Within hybrid DFT (HSE06), a sheet of HfSn3S6Se2 (remark: doubtful: it includes the strain energy of another functional's geometry) is found to have an energy of mixing from Sn2S3Se and Hf2S3Se as such sheets of 40.67 meV/atom.